First-principles data

We ran HSE06 hybrid DFT on rock-salt sodium fluoride and found that its calculated least direct gap is 8.64 eV and its calculated band gap with spin-orbit coupling is 8.62 eV. Measurements on it find a band gap of 11.5 eV.